Computed values

La2PbSnO6 (R3, no. 146) | HSE06+BSE (remark: doubtful) | binding energy of the lowest direct exciton: 0.489 eV | energy of the lowest bright exciton: 3.453 eV | onset of strong absorption (10 per μm): 3.368 eV | reflectance at 589 nm: 15.01 % | refractive index at 589 nm: 2.265
sulfurous anhydride (Aea2, no. 41), under uniaxial strain of +1.6% in the [100] direction, other dimensions fixed | HSE06+BSE | binding energy of the lowest direct exciton: 4.185 eV | energy of the lowest bright exciton: 3.654 eV | onset of strong absorption (10 per μm): 3.622 eV
AgH4WNSe4 (I-4, no. 82) | HSE06+BSE | binding energy of the lowest direct exciton: 0.574 eV | energy of the lowest bright exciton: 1.894 eV | onset of strong absorption (10 per μm): 1.819 eV
RbKH2S2O6 (P1) | HSE06+BSE | binding energy of the lowest direct exciton: 2.278 eV | energy of the lowest bright exciton: 4.407 eV | refractive index at 589 nm with excitons: 1.683
GeSiO4 (Fdd2, no. 43), ε_[001] = -1.5%, uniaxial | HSE06+BSE | binding energy of the lowest direct exciton: 1.294 eV | refractive index at 589 nm with excitons: 1.618
Ag3TiF7 (R3m) | HSE06+BSE | binding energy of the lowest direct exciton: 1.093 eV | energy of the lowest bright exciton: 2.400 eV | onset of strong absorption (10 per μm): 2.704 eV
CaY2ZrO6 (R3) | HSE06+BSE | binding energy of the lowest direct exciton: 1.089 eV | energy of the lowest bright exciton: 5.486 eV | refractive index at 589 nm with excitons: 2.060
wolframite-type ScTaO4 (P2/c), +2.4% uniaxial strain along [010], other dimensions held | G0W0+BSE | binding energy of the lowest direct exciton: 0.687 eV | energy of the lowest bright exciton: 5.849 eV | refractive index at 589 nm with excitons: 2.199
tetragonal barium molybdate(VI) | HSE06+BSE | binding energy of the lowest direct exciton: 2.053 eV | energy of the lowest bright exciton: 3.976 eV | refractive index at 589 nm with excitons: 1.939
Rb2CaH4 (I4/mmm, no. 139) | HSE06+BSE | binding energy of the lowest direct exciton: 1.089 eV | energy of the lowest bright exciton: 3.342 eV | refractive index at 589 nm with excitons: 1.975
trizinc divanadate (R-3m, no. 166) | HSE06+BSE | binding energy of the lowest direct exciton: 0.972 eV | energy of the lowest bright exciton: 3.677 eV | refractive index at 589 nm with excitons: 2.195
neon (Im-3m, no. 229) | HSE06+BSE | binding energy of the lowest direct exciton: 3.938 eV | energy of the lowest bright exciton: 10.75 eV | refractive index at 589 nm with excitons: 1.163 [experimental value: Ne (solid, Fm-3m): exciton binding energy 4080 meV]
C8H26Ga2N4 (P-1, no. 2) | HSE06+BSE | binding energy of the lowest direct exciton: 1.288 eV | energy of the lowest bright exciton: 3.784 eV | refractive index at 589 nm with excitons: 1.724
CsPCl6 (F-43m, no. 216) | HSE06+BSE | binding energy of the lowest direct exciton: 2.497 eV | energy of the lowest bright exciton: 1.808 eV
distrontium stannate (Cmce, no. 64) | HSE06+BSE | binding energy of the lowest direct exciton: 0.596 eV | refractive index at 589 nm with excitons: 1.973
cubic double perovskite strontium aluminum niobate, under biaxial strain of +1.5% in the (001) plane | HSE06+BSE | binding energy of the lowest direct exciton: 0.681 eV | refractive index at 589 nm with excitons: 2.186
Rb2K2AuBr2Cl (P2/m) | HSE06+BSE | binding energy of the lowest direct exciton: 1.643 eV | energy of the lowest bright exciton: 2.101 eV
Cs2PbF6 (Fm-3m, no. 225) | G0W0+BSE | binding energy of the lowest direct exciton: 3.088 eV | energy of the lowest bright exciton: 5.638 eV | refractive index at 589 nm with excitons: 1.499
silver(I) cyanide (R3m, no. 160), under biaxial strain of -1% in the (11-20) plane | G0W0+BSE | binding energy of the lowest direct exciton: 0.963 eV | energy of the lowest bright exciton: 4.970 eV | refractive index at 589 nm with excitons: 1.894 [experimental value: unstrained AgCN (R3m): refractive index 1.685 (at 589 nm, least principal value)]
C8H9NOS (P-1, no. 2) | G0W0+BSE | binding energy of the lowest direct exciton: 2.058 eV | energy of the lowest bright exciton: 4.873 eV | refractive index at 589 nm with excitons: 1.783
CsPbGeO3F (P-6m2) | G0W0+BSE | binding energy of the lowest direct exciton: 1.016 eV | energy of the lowest bright exciton: 4.315 eV | refractive index at 589 nm with excitons: 2.003
Sn3SbO4F3 (R3) | HSE06+BSE | binding energy of the lowest direct exciton: 0.794 eV | energy of the lowest bright exciton: 3.276 eV | refractive index at 589 nm with excitons: 2.292
potassium hexafluorobromate(V) (R-3m, no. 166) | HSE06+BSE | binding energy of the lowest direct exciton: 2.736 eV | energy of the lowest bright exciton: 2.382 eV
Na5InF8 (C2/m, no. 12) | HSE06+BSE | binding energy of the lowest direct exciton: 1.812 eV | energy of the lowest bright exciton: 5.030 eV | refractive index at 589 nm with excitons: 1.421
C3IN (P2_1/m, no. 11), at the lattice parameters of C3BrN | HSE06+BSE | binding energy of the lowest direct exciton: 1.525 eV | refractive index at 589 nm with excitons: 2.374
MgTeMoO6 (P21212) | HSE06+BSE | binding energy of the lowest direct exciton: 0.805 eV | energy of the lowest bright exciton: 3.440 eV | refractive index at 589 nm with excitons: 2.329
ScSeCl (Pmmn, no. 59) | HSE06+BSE | binding energy of the lowest direct exciton: 0.374 eV
Li5AgO4 (C2/m, no. 12) | HSE06+BSE | binding energy of the lowest direct exciton: 1.817 eV
PbTiAs2O8 (C2/m, no. 12), under biaxial strain of +3% in the (010) plane | HSE06+BSE | binding energy of the lowest direct exciton: 0.967 eV | refractive index at 589 nm with excitons: 2.127
selenious anhydride (P1, no. 1) | HSE06+BSE | binding energy of the lowest direct exciton: 0.988 eV | energy of the lowest bright exciton: 3.800 eV | refractive index at 589 nm with excitons: 2.167 [experimental value: SeO2 (P42/mbc): refractive index 1.76 (at 589 nm)]
calcium dihydride (Fm-3m, no. 225), under biaxial strain of +1% in the (001) plane | HSE06+BSE | binding energy of the lowest direct exciton: 0.577 eV | refractive index at 589 nm with excitons: 2.308
lanthanum yttriate (R-3, no. 148) | HSE06+BSE (remark: doubtful) | binding energy of the lowest direct exciton: 0.672 eV | energy of the lowest bright exciton: 5.283 eV | refractive index at 589 nm with excitons: 2.081